DFT results

r2SCAN gives BaSr2Tl3S3Cl3 (Cm) (-2% biaxial strain in the (001) plane) a lowest optical phonon at the zone centre (negative if imaginary) of 43.95 cm⁻¹, a mean electronic relative permittivity of 4.193 and a long-wavelength refractive index (mean over directions) of 2.048.